Computed values

At the optB88-vdW level, HfZrTi₂Ta₄Ge₄ (space group Amm2) (remark: doubtful: it includes the strain energy of another functional's geometry) shows a formation energy of -0.49 eV atom⁻¹.
At the GGA-PBEsol level, La₄Pt₄SbAs₃ (space group Imm2) shows a formation energy of -1.26 eV atom⁻¹.
According to r²SCAN, CuSn (space group P21/m) has a formation energy of 0.09 eV atom⁻¹.
According to r²SCAN, PtCd (space group P4/nmm) has a formation energy of -0.17 eV atom⁻¹.